Simulation summary

NaYTe$_{2}$ in R$\bar{3}$m, #166 was studied in evGW0 from r2SCAN, where its least direct gap by evGW0 equals 3.70 eV.
Within evGW0 from r2SCAN, tungsten hexaazide in P$\bar{3}$, #147 is found to have a least direct gap by evGW0 of 3.85 eV.